DFT results

GGA-PBEsol run on ordered Cs₀.₅Rb₁.₅TlCl₅ in Pmm2 (remark: doubtful: the cell and its end members may not have kept one structure) finished: energy of mixing from Cs2TlCl5 and Rb2TlCl5 in the I4mm structure = 0.456 meV/atom
r²SCAN run on Ta₅Mo intermetallic in C2/m finished: density of states within about 0.4 eV of the Fermi level = 1.053 states/eV per atom
r2SCAN+SOC run on BaCuSn intermetallic in C2/m, (010)-oriented surface, 8.7 Å film finished: surface energy = 0.87 J/m²
GGA-PBEsol run on KTiPSe₅ in P-1, neutral native potassium interstitial (Kᵢ), 32-atom cell (remark: doubtful: two programs disagree under PBEsol) finished: net spin moment of the cell = 1 μB, largest spin moment on one atom = 0.229 μB
r²SCAN run on YZnSbO in P4/nmm finished: hole mass (harmonic mean over directions) = 0.311 m_e
TM run on In4BSb5 in Cm, neutral O interstitial, 30-atom cell, from the pure elements (remark: doubtful: it includes the strain energy of another functional's geometry) finished: formation energy = -3.25 eV
PBEsol+DMFT run on CoAg7 in Fmmm finished: largest lasting moment of a d shell in the paramagnet = 1.852 μB, largest instantaneous moment of a d shell = 1.943 μB
HSE run on potassium sodium zinc oxide KNaZnO₂ in C2/c, (110)-oriented surface, 9.7 Å film finished: surface energy = 0.57 J/m²
GGA-PBEsol run on palladium oxide Pd₂O₃ in Cmmm finished: density of states within about 0.4 eV of the Fermi level = 0.353 states/eV per atom
r2SCAN+SOC run on CaCu₄In₈ intermetallic in C2/m, neutral copper-on-indium antisite defect (CuIn) (10-fold site), 26-atom cell finished: density of states within about 0.4 eV of the Fermi level = 0.309 states/eV per atom
r²SCAN run on calcium tin fluoride Ca₃SnF₂ in Cmcm, sodium substituting for calcium (NaCa) (4-fold site), 1 in 12 finished: calculated widest gap near the Fermi level = 1.211 eV, calculated gap between filled and empty levels = 0.000 eV
r²SCAN run on cerium cobalt carbide CeCoC₂ in Cc, (010)-oriented surface, 7.8 Å film finished: work function = 2.99 eV